{"compound": "Mo substituting for Si at the coincidence interface of tetragonal MoSi2(110) with Ru(0001)", "system": "one antisite defect in every 1.24 nm², 7:19 surface cells coincident, 4.2° twist, Ru lattice strained by 1.6% and 1.3%", "method": "r²SCAN", "remark": "this method missed its lab check; an idealized interface, with no sites tried inside the Ru; the conductor would break within itself first", "antisite-induced change in work of separation (Rice–Wang, per atom, antisite on the Ru fracture surface, negative if embrittling) [eV]": 1.34, "change in the work of separation per area (antisite atom on the Ru fracture surface) [J/m²]": 0.17}